Simulation summary

| formula | system | theory | largest F-Nb-F angle [degrees] |
|---|---|---|---|
| gaseous NbF4Cl⁺ | doublet, cation of: chlorotetrafluoroniobium | ωB97X-D3(BJ) | 117 |